{"formula": "ZrTi3N4 (0 1 0)", "sg": "C2/m, monoclinic", "case": "4.6 Å thick", "xc": "PBE", "density of electronic states g(E) within roughly 0.2 eV on either side of the Fermi level [states/eV per atom]": 0.516}
{"formula": "MnCuZn2 (1 1 0)", "sg": "P4/mmm, tetragonal", "case": "7.7 Å thick", "xc": "PBEsol", "density of electronic states g(E) within roughly 0.2 eV on either side of the Fermi level [states/eV per atom]": 0.620, "spin polarization near the Fermi level [%]": -34.13, "maximum site-projected spin moment [μ_B]": 3.609}
{"formula": "Sc2CN (1 1 0)", "sg": "P4/mmm, tetragonal", "case": "6.9 Å thick", "xc": "r²SCAN", "density of electronic states g(E) within roughly 0.2 eV on either side of the Fermi level [states/eV per atom]": 0.501}
{"formula": "MgCuO2 (0 0 1)", "sg": "I41/amd, tetragonal", "case": "4.5 Å thick", "xc": "LDA", "density of electronic states g(E) within roughly 0.2 eV on either side of the Fermi level [states/eV per atom]": 0.340}
{"formula": "Ag", "case": "slab cut parallel to the (10-10) plane, t ≈ 7 Å, outermost Ag atoms replaced with Au", "xc": "WC", "remark": "doubtful", "density of electronic states g(E) within roughly 0.2 eV on either side of the Fermi level [states/eV per atom]": 0.256}
{"formula": "fcc Co (1 1 0)", "case": "7.3 Å thick", "xc": "PBE", "remark": "doubtful", "density of electronic states g(E) within roughly 0.2 eV on either side of the Fermi level [states/eV per atom]": 2.780}
{"formula": "NiCu3 (11-20)", "sg": "R-3m, rhombohedral", "case": "6.2 Å thick", "xc": "r²SCAN", "density of electronic states g(E) within roughly 0.2 eV on either side of the Fermi level [states/eV per atom]": 0.552}
{"formula": "hcp Cu (0001)", "case": "10.3 Å thick", "xc": "MS2", "density of electronic states g(E) within roughly 0.2 eV on either side of the Fermi level [states/eV per atom]": 0.356}
{"formula": "Nb4V2C3N3 (1 0 0)", "sg": "C2/m, monoclinic", "case": "13.7 Å thick", "xc": "PBEsol", "density of electronic states g(E) within roughly 0.2 eV on either side of the Fermi level [states/eV per atom]": 0.510}
{"formula": "TiSi", "sg": "Cmmm", "case": "(100) surface, 7.2 Å film", "xc": "r2SCAN+rVV10", "density of electronic states g(E) within roughly 0.2 eV on either side of the Fermi level [states/eV per atom]": 0.603}
{"formula": "TaNbAl6", "sg": "C2/m, monoclinic", "xc": "PBE", "density of electronic states g(E) within roughly 0.2 eV on either side of the Fermi level [states/eV per atom]": 0.139}
{"formula": "TaVH (0 1 0)", "sg": "Cm, monoclinic", "case": "6.4 Å thick", "xc": "PBEsol", "density of electronic states g(E) within roughly 0.2 eV on either side of the Fermi level [states/eV per atom]": 0.982}